Calculated properties

(Mg, Sn)-codoped w-AlN with Mg on 4.17% and Sn on 4.17% of cation sites, stress-free, single Al44Mg2Sn2N48 special quasirandom structure, lowest-barrier path found without constraints for polarization reversal in 48 formula units
functional: HSE06 on r2SCAN+rVV10 geometries
remark: not checked against measurements
energy barrier for polarization reversal: 83.7 meV per formula unit

wz-GaN with Zr and compensating vacancies on 6.25% and 2.08% of the cation lattice sites, respectively, stress-free, one Ga44Zr3N48 SQS, homogeneous ferroelectric reversal along the path through the layered-hexagonal nonpolar reference
functional: LDA
remark: not checked against measurements
energy barrier for polarization reversal: 374.1 meV per formula unit
ΔE between final and initial polarization states, E_final − E_initial, with dopants kept on their original sites: 2.2 meV per formula unit
ferroelectric polarization Ps along c, half of the total reversal 2P_s: 130.2 μC cm⁻²

wurtzite GaN alloyed with Gd at 8.33% of the cation sites, (0001) thin film, +1% epitaxial strain, one Ga44Gd4N48 SQS supercell, lowest unconstrained path found for ferroelectric switching of 48 f.u.
functional: LDA
remark: not checked against measurements
energy barrier for polarization reversal: 95.8 meV per formula unit

Si-alloyed polar Pca2₁ HfO2 with Si on 6.25% of cation sites, biaxially strained (-1%) (111) film, single Hf30Si2O64 SQS, coherent polarization reversal, O-crossing path through Pbcm (cation planes traversed)
functional: r2SCAN+rVV10
remark: not checked against measurements
energy barrier for polarization reversal: 183.5 meV per formula unit
ΔE between final and initial polarization states, E_final − E_initial, with dopants kept on their original sites: -6.6 meV per formula unit
ferroelectric polarization Ps along c, half of the total reversal 2P_s: 81.7 μC cm⁻²
out-of-plane component of the spontaneous polarization (Ps): 48.5 μC cm⁻²